First-principles data

SiH2(NEt2)2 adsorbed on amorphous SiO2 with 4.1 OH per nm², non-dissociative adsorption, θ = 0.69 nm⁻²
functional: r2SCAN+rVV10
remark: one small patch, and a learned potential made the glass; the surface is metastable, as it has a lower form
deformation energy of the surface: 0.19 eV
deformation energy of the adsorbate: 0.17 eV
interaction energy of the deformed adsorbate and surface: -1.52 eV
nonlocal dispersion term of the adsorption energy: -0.67 eV